Simulation summary

According to DFT-PBE, Li9Ge4 (P63/mmc) has a unit-cell parameter a of 4.472 angstrom, a lattice constant c of 23.81 angstrom, a mass per unit volume of 2.843 g/cm^3, a nearest-neighbor distance averaged over all atoms of 2.606 angstrom and a mean interatomic distance between germanium and its 11 nearest neighbouring atoms of 2.805 angstrom. Experimentally, Li9Ge4 (Cmcm) has a density of 2.71 g/cm³ (single crystal, X-ray density, X-ray diffraction).

According to PBEsol+D3(BJ), LiGaCl4 (No. 12) has a calculated minimum direct band gap of 3.057 eV.